Within HSE06 on r2SCAN geometries, an O atom (bonded to 2 Ga; 3.73 Å from the defect) at interstitial H (charge +1; as a hydroxyl; nearest metals Ga at 2.3 Å, Zn at 2.4 Å, Zn at 2.8 Å, Ga at 3.0 Å and Ga at 3.3 Å) in a-Ga-Zn-O (cation ratio Ga:Zn = 5:1) (remark: such values missed their lab check; a learned potential made the glass) is found to have a quadrupole coupling C_Q of ¹⁷O of 4.60 MHz.

Within LAK on r2SCAN geometries, an O atom (bonded to 2 Ga and 2 Zn; to 2 Ga and 1 Zn without the defect; 2.91 Å from the defect) at an O vacancy holding two H (charge +2; as one H on metal and a hydroxyl; the missing O was bonded to 2 Ga and 1 Zn; nearest metals Ga at 1.5 Å, Zn at 2.4 Å, Ga at 2.5 Å, Zn at 3.1 Å and Zn at 3.3 Å) in a-Ga-Zn-O (cation ratio Ga:Zn = 1:1) (remark: such values missed their lab check; a learned potential made the glass) is found to have a quadrupole coupling C_Q of ¹⁷O of -2.58 MHz.

Within HSE06 on r2SCAN geometries, an O atom (bonded to 1 In and 2 Ga; to 3 Ga without the defect; 2.91 Å from the defect) at an O vacancy holding one H (charge -1; as H on metal; the missing O was bonded to 1 In and 2 Ga; nearest metals In at 1.9 Å, Ga at 2.0 Å, Ga at 2.8 Å, Ga at 3.5 Å and Ga at 3.6 Å) in amorphous In-Ga oxide (In:Ga = 1:5) (remark: such values missed their lab check; a learned potential made the glass; it may ionize in a larger cell; metals trap two of the electrons, and in HSE06 such forms are almost never as stable as charge +1) is found to have a quadrupole coupling C_Q of ¹⁷O of 5.41 MHz.

An O atom (bonded to 2 In, 1 Ga and 1 Zn at 1.86 to 2.39 Å) in a-In–Ga–Zn–O with cation ratio In:Ga:Zn = 2:3:1 (melt-quench model no. 4, without defects) was studied in r2SCAN with semicore states (remark: such values missed their lab check; a learned potential made the glass), where its quadrupole coupling C_Q of ¹⁷O equals 3.53 MHz.

An O atom (bonded to 3 Ga; 3.79 Å from the defect) at interstitial H (charge +1; as a hydroxyl; nearest metals Ga at 2.3 Å, Ga at 2.4 Å, Ga at 2.6 Å, Zn at 2.6 Å and Zn at 3.0 Å) in a-Ga-Zn-O (cation ratio Ga:Zn = 2:1) was studied in LAK on r2SCAN geometries (remark: such values missed their lab check; a learned potential made the glass), where its quadrupole coupling C_Q of ¹⁷O equals 5.42 MHz.

An O atom (bonded to 1 Ga and 3 Zn; 3.25 Å from the defect) at an O vacancy (charge 0; the missing O was bonded to 3 Ga; nearest metals Ga at 1.4 Å, Ga at 1.7 Å, Ga at 2.4 Å, Zn at 3.4 Å and Zn at 3.7 Å) in a-Ga-Zn-O (cation ratio Ga:Zn = 1:2) was studied in HSE06 on r2SCAN geometries (remark: such values missed their lab check; a learned potential made the glass; includes a lasting rearrangement of the glass), where its quadrupole coupling C_Q of ¹⁷O equals -2.01 MHz.

Within HSE06 on r2SCAN geometries, an O atom (bonded to 3 In and 1 Zn; 2.66 Å from the defect) at an O vacancy (charge +2; the missing O was bonded to 3 In; nearest metals In at 2.2 Å, In at 2.4 Å, In at 2.7 Å, Zn at 2.9 Å and In at 3.4 Å) in a-In-Zn-O (cation ratio In:Zn = 5:1) (remark: such values missed their lab check; a learned potential made the glass) is found to have a quadrupole coupling C_Q of ¹⁷O of -0.80 MHz.

Within DFT (r2SCAN), an O atom (bonded to 1 Ga and 3 Zn; 2.82 Å from the defect) at an O vacancy with one H 2.6 Å away (charge -1; as H on metal; the missing O was bonded to 1 Ga and 2 Zn; the metals nearest to the vacant site are Zn at 1.4 Å, Zn at 1.5 Å, Zn at 1.8 Å, Ga at 2.5 Å and Zn at 2.9 Å) in a-Ga-Zn-O (cation ratio Ga:Zn = 1:5) (remark: such values missed their lab check; a learned potential made the glass; it may ionize in a larger cell; metals trap two of the electrons, and in HSE06 such forms are almost never as stable as charge +1) is found to have a quadrupole coupling C_Q of ¹⁷O of -2.32 MHz and a field-gradient asymmetry η of 0.53.

An O atom (bonded to 3 In and 1 Ga; 2.56 Å from the defect) at an O vacancy with one H 2.3 Å away (charge -1; as H on metal; the missing O was bonded to 2 In and 2 Ga; the metals nearest to the vacant site are In at 1.8 Å, Ga at 2.2 Å, In at 2.4 Å, Ga at 2.4 Å and In at 2.8 Å) in a-In–Ga–Zn–O with cation ratio In:Ga:Zn = 3:2:1 was studied in HSE06 on r2SCAN geometries (remark: such values missed their lab check; a learned potential made the glass; metals trap two of the electrons, and in HSE06 such forms are almost never as stable as charge +1), where its quadrupole coupling C_Q of ¹⁷O equals 1.92 MHz.

Within DFT (r2SCAN), an O atom (bonded to 2 In, 1 Ga and 1 Zn; 2.72 Å from the defect) at interstitial H (charge -1; as H on metal; nearest metals In at 1.9 Å, In at 2.1 Å, Ga at 2.8 Å, In at 3.0 Å and Ga at 3.0 Å) in a-In–Ga–Zn–O with cation ratio In:Ga:Zn = 1:4:1 (remark: such values missed their lab check; a learned potential made the glass; usually not the lowest form at this charge; the sign means little, as η is near 1) is found to have a quadrupole coupling C_Q of ¹⁷O of -2.54 MHz and a field-gradient asymmetry η of 0.97.

An O atom (bonded to 1 Ga and 2 Zn at 1.83 to 1.96 Å) in a-In–Ga–Zn–O with cation ratio In:Ga:Zn = 1:3:6 (melt-quench model no. 6, without defects) was studied in r2SCAN with semicore states (remark: such values missed their lab check; a learned potential made the glass), where its quadrupole coupling C_Q of ¹⁷O equals 3.38 MHz.